Calculations on NaFeO3 [R-3c] with DFT (PBEsol) (remark: not the ground state) yield a shear modulus (Hill average) of 71.02 GPa, a Young's modulus (Hill average) of 186.7 GPa, a largest spin moment on one atom of 2.027 μB, a Poisson's ratio (Hill average) of 0.314, a longitudinal speed of sound in a polycrystal of 7.665 km/s and a transverse speed of sound in a polycrystal of 3.990 km/s.
Calculations on Sc2SnP [R-3m] with SevenNet-0 (machine-learned potential) yield a shear modulus (Hill average) of 19.65 GPa, a Young's modulus (Hill average) of 55.00 GPa, an elastic constant C11 of 106.8 GPa, an elastic constant C12 of 72.28 GPa, an elastic constant C13 of 80.21 GPa and an elastic constant C33 of 162.6 GPa.